Simulation summary

Mg3VO4 [Pm-3m], neutral V vacancy | r2SCAN+U | change of the net moment by a vacancy: 1 μB
ordered In0.2Ga0.8As [P2_1] | DFT-HSE06 | theoretical band gap: 1.20 eV; vs measured: In0.2Ga0.8As (alloy, F-43m): band gap = 1.13 eV (film, 300 K, direct; epitaxial single crystal on (100) GaAs, n = 1e17-1e18 cm-3, electroreflectance)
strontium tungstate [P2_1/c] | DFT-HSE06 | theoretical band gap: 6.33 eV
TaW3Ir4Pt4 [Amm2] | RPA on RPBE's orbitals, for r2SCAN's lowest face | surface energy by the RPA: 2.66 J/m²
Hf4Al2CsN3 [P-3] | r2SCAN+rVV10 | formation energy: -1.18 eV/atom
Ca2SF2 [P-3m1] | DD-r2SCANH | theoretical band gap: 6.06 eV
AgMgInSe3 [Cm] | r2SCAN+rVV10 | density: 4.94 g/cm³ | energy above competing phases: 24 meV/atom | cohesive energy: 3.41 eV/atom
Ir4Cu4BiBa7O24 [P4_2] | r2SCAN+U | largest atomic moment: 1.11 μB | magnetisation: 0.00 T | lead of parallel spins over the best other order: -15 meV per magnetic atom
RuNiLa [Imma] | DFT-r2SCAN (remark: the magnetic order is undecided) | largest atomic moment: 0.15 μB | magnetisation: 0.03 T | size of the spin polarisation at Fermi level: 13 % | lead of parallel spins over the best other order: 2 meV per magnetic atom
Ni2Mg3 [Cmmm], (010) slab | DFT-r2SCAN (remark: on (010), next to Mg and Ni) | barrier to splitting gaseous H2 in r2SCAN: 0.63 eV | transition-state energy for splitting H2 in r2SCAN: 0.63 eV | energy of H2's fragments side by side in r2SCAN: -0.64 eV
Ti2BC [C2/m] | DFT-r2SCAN | density: 4.58 g/cm³ | energy above competing phases: 19 meV/atom | cohesive energy: 6.76 eV/atom | states at Fermi level: 0.29 per eV per atom
CuThCsPo3 [P2_1/m], (001) slab | r2SCAN+rVV10 | surface energy: 0.27 J/m2
LiHgI3 [I-4] | r2SCAN+rVV10 | net magnetic moment: 0.00 μB/atom
HfRbAsS [P2_1/m] | DFT-r2SCAN | shear modulus: 33 GPa | Young's modulus: 81 GPa
Tc2V3 [I4/mmm], (215) slab | DFT-r2SCAN | surface energy: 3.40 J/m2
Ba3NTe [Cmcm] | DFT-r2SCAN | net magnetic moment: 0.00 μB/atom
Sn4Al2Zr8NaN4 [Pm] | DFT-r2SCAN | shear modulus: 37 GPa | Young's modulus: 96 GPa
BaCa(O2)2 [P-1] | PBE0 | theoretical least direct gap: 5.41 eV | density: 4.42 g/cm³ | energy above competing phases: 68 meV/atom
YBiS3 [Pnma] | r2SCAN+rVV10 | shear modulus: 25 GPa | Young's modulus: 66 GPa
Sn7V12HfCsSb7 [P-6m2] | a learned potential, on a structure that the potential relaxed and DFT didn't | volume by a learned potential, on a structure that it relaxed and DFT didn't: 21.00 Å³ per atom | formation energy by a learned potential, on a structure that it relaxed and DFT didn't: -0.291 eV per atom | energy above rivals by a learned potential, on a structure that it relaxed and DFT didn't: 9 meV per atom
WTeO6 [R-3] | r2SCAN+U+rVV10 | net magnetic moment: 0.00 μB/atom
manganese diphosphide [Pnnm] | DFT-r2SCAN | bulk modulus: 115 GPa
MoGeSi [P4/nmm], (001) slab, slab: large | DFT-r2SCAN | adsorption energy of H by r2SCAN: -0.11 eV | adsorption energy of Cl by r2SCAN: -0.78 eV | adsorption energy of H less that of Cl by r2SCAN: 0.67 eV
gallium vanadate [C2/m], (001) slab | DFT-r2SCAN | surface energy: 0.33 J/m2